Simulation summary

[r2SCAN-D4//rev-vdW-DF2] solid Pd(C8H8NO)2 (C8H8NO has SMILES CC([O-])=Cc1ccccn1), molecular crystal, SG P21/c, 2 f.u./primitive cell (remark: the same calculation in rev-vdW-DF2 missed its lab check on differences between like compounds): energy of sublimation in the static-lattice approximation = 146.8 kJ/mol, enthalpy of sublimation at 298 K = 143.1 kJ/mol, van der Waals (D4) contribution to the static-lattice sublimation energy = 95.0 kJ/mol
[rev-vdW-DF2] solid Ta(acac)(OMe)4, Pbca molecular crystal, 8 f.u. per primitive cell (remark: this method missed its lab check on differences between like compounds; this functional's sublimation energies depend on the pseudopotentials): energy of sublimation in the static-lattice approximation = 127.4 kJ/mol, sublimation enthalpy at 298 K, estimated as the static lattice energy magnitude minus 2RT = 122.4 kJ/mol, crystal dissociation energy into unrelaxed monomers = 133.0 kJ/mol, negative of the monomer deformation energy in the crystal (−E_def) = -5.7 kJ/mol
[rev-vdW-DF2] solid Ga(hmds)2(C7H13N)H (C7H13N has SMILES C1CN2CCC1CC2), molecular crystal, space group P-1, 2 formula units per primitive cell (remark: this method missed its lab check on differences between like compounds; this functional's sublimation energies depend on the pseudopotentials): energy of sublimation in the static-lattice approximation = 148.4 kJ/mol, sublimation enthalpy at 298 K, estimated as the static lattice energy magnitude minus 2RT = 143.4 kJ/mol, crystal dissociation energy into unrelaxed monomers = 154.6 kJ/mol, negative of the monomer deformation energy in the crystal (−E_def) = -6.3 kJ/mol
[rev-vdW-DF2] solid Sr(C9H10BN6)2 (C9H10BN6 has SMILES c1cnn([BH-](n2cccn2)n2cccn2)c1), molecular crystal, space group P21/c, 4 formula units per primitive cell (remark: this method missed its lab check on differences between like compounds; this functional's sublimation energies depend on the pseudopotentials): energy of sublimation in the static-lattice approximation = 160.3 kJ/mol, sublimation enthalpy at 298 K, estimated as the static lattice energy magnitude minus 2RT = 155.3 kJ/mol, crystal dissociation energy into unrelaxed monomers = 170.8 kJ/mol, negative of the monomer deformation energy in the crystal (−E_def) = -10.6 kJ/mol
[r2SCAN+rVV10//rev-vdW-DF2] solid Cu2(C8H18Si2)2(C2O4) (C8H18Si2 has SMILES C[Si](C)(C)C#C[Si](C)(C)C, C2O4 has SMILES O=C([O-])C(=O)[O-]), molecular crystal, SG C2/c, 2 f.u./primitive cell (remark: the same calculation in rev-vdW-DF2 missed its lab check on differences between like compounds): energy of sublimation in the static-lattice approximation = 186.0 kJ/mol, sublimation enthalpy at 298 K, estimated as the static lattice energy magnitude minus 2RT = 181.0 kJ/mol
[rev-vdW-DF2] solid Ni(C13H14) (C13H14 has SMILES c1c[cH-]c(CCCc2ccc[cH-]2)c1), molecular crystal, SG P21/c, 4 f.u./primitive cell (remark: this method missed its lab check on differences between like compounds; this functional's sublimation energies depend on the pseudopotentials): energy of sublimation in the static-lattice approximation = 98.9 kJ/mol, sublimation enthalpy at 298 K, estimated as the static lattice energy magnitude minus 2RT = 94.0 kJ/mol, crystal dissociation energy into unrelaxed monomers = 100.4 kJ/mol, negative of the monomer deformation energy in the crystal (−E_def) = -1.4 kJ/mol
[rev-vdW-DF2] solid Nb(C8H9S)5 (C8H9S has SMILES Cc1cccc(C)c1[S-]), molecular crystal, SG P-1, 2 f.u./primitive cell (remark: this method missed its lab check on differences between like compounds; this functional's sublimation energies depend on the pseudopotentials): energy of sublimation in the static-lattice approximation = 222.9 kJ/mol, sublimation enthalpy at 298 K, estimated as the static lattice energy magnitude minus 2RT = 218.0 kJ/mol, crystal dissociation energy into unrelaxed monomers = 234.1 kJ/mol, negative of the monomer deformation energy in the crystal (−E_def) = -11.2 kJ/mol
[r2SCAN+rVV10//rev-vdW-DF2] solid Ru(tfac)2(CO)2, molecular crystal, sp. gr. P-1, Z_prim = 2, one ordered configuration of the disordered crystal (remark: the same calculation in rev-vdW-DF2 missed its lab check on differences between like compounds): energy of sublimation in the static-lattice approximation = 121.1 kJ/mol, enthalpy of sublimation at 298 K = 116.0 kJ/mol
[r2SCAN+rVV10//rev-vdW-DF2] solid Cu(C8H13N2)2 (C8H13N2 has SMILES CN=C(C)C=C1CCC[N-]1), molecular crystal, space group Pbca, 8 formula units per primitive cell, an ordered model of a disordered crystal (remark: the same calculation in rev-vdW-DF2 missed its lab check on differences between like compounds): energy of sublimation in the static-lattice approximation = 151.1 kJ/mol, sublimation enthalpy at 298 K, estimated as the static lattice energy magnitude minus 2RT = 146.1 kJ/mol
[r2SCAN-D4//rev-vdW-DF2] solid Ga(C14H26N3)(Me)2 (C14H26N3 has SMILES CC(C)(C)NCc1ccc(CNC(C)(C)C)[n-]1), hypothetical molecular crystal, P-1, primitive cell containing 2 f.u., structure prototype: the Al analog (remark: the same calculation in rev-vdW-DF2 missed its lab check on differences between like compounds): energy of sublimation in the static-lattice approximation = 128.3 kJ/mol, sublimation enthalpy at 298 K, estimated as the static lattice energy magnitude minus 2RT = 123.4 kJ/mol, van der Waals (D4) contribution to the static-lattice sublimation energy = 76.5 kJ/mol
[rev-vdW-DF2] sublimation 1/2 Cu2(C7H12N3)2(s) → CuC7H12N3(g) (C7H12N3 has SMILES C1CN=C2[N-]CCCN2C1), molecular crystal, SG P21/c, 2 f.u./primitive cell (remark: this method missed its lab check on differences between like compounds; this functional's sublimation energies depend on the pseudopotentials): energy of sublimation in the static-lattice approximation = 308.1 kJ/mol, enthalpy of sublimation at 298 K = 301.7 kJ/mol
[PBE0-D4//rev-vdW-DF2] solid Co(C12H20P)(acac) (C12H20P has SMILES CC(C)(C)c1ccc(C(C)(C)C)[p-]1), molecular crystal, SG P-1, 2 f.u./primitive cell (remark: the same calculation in rev-vdW-DF2 missed its lab check on differences between like compounds): energy of sublimation in the static-lattice approximation = 110.9 kJ/mol, sublimation enthalpy at 298 K, estimated as the static lattice energy magnitude minus 2RT = 105.9 kJ/mol, van der Waals (D4) contribution to the static-lattice sublimation energy = 126.3 kJ/mol